| Crystal | Case | Theory | Remark | EA [eV] |
|---|---|---|---|---|
| WSeTe | 2D slab | HSE06@PBE | doubtful | 2.8 |
| SrPbPI | 2D slab, parallel-stacked bilayer, Pb on top of Sr | r²SCAN+rVV10 | doubtful: the k-points may have missed a band edge, or a crossing of bands | 6.3 |
| ZrSSe | 2D slab, bilayer, one layer rotated by 180°, Se directly above Zr | PBE+D3(BJ) | - | 5.2 |
| Cd$_2$AsI | 2D slab, bilayer, 0° twist, I at the hollow site | rSCAN | doubtful | 4.1 |
| MoTe$_2$ | 2D slab, bilayer, one layer rotated by 180°, Te directly above Mo | rev-vdW-DF2 | - | 4.1 |
| In$_2$SeS | 2D slab, bilayer, one layer rotated by 180°, Se directly above In | PBE+D3(BJ) | doubtful | 4.8 |
| GeScSbSe$_4$ | 2D slab, bilayer, one layer rotated by 180°, Se directly above Sb | PBE+D3(BJ) | doubtful | 4.9 |
| InGaS$_2$ | 2D slab | r²SCAN+D4 | doubtful | 4.0 |
| PtSe2 | sheet, two layers, turned 180°, Se over a deeper Se | DFT (LDA) | doubtful | 4.6 |
| WTe2 | sheet, two layers, parallel, Te over Te | DFT (PBE) | - | 3.5 |
| PtO$_2$ | 2D slab, two stacked monolayers, same orientation, oxygen above deeper-lying oxygen | vdW-DF-C09 | - | 5.6 |
| Bi$_2$SeTe$_2$ | 2D slab, bilayer, one layer rotated by 180°, Te directly above Se | DFT (LDA) | doubtful | 5.3 |
| ZrNBr | 2D slab, bilayer, one layer rotated by 180°, Br directly above N | PBE+D3(BJ) | - | 4.6 |
| GaS | 2D slab | rev-vdW-DF2 | - | 3.9 |
| HfSTe | 2D slab | DFT (r2SCAN) | - | 5.2 |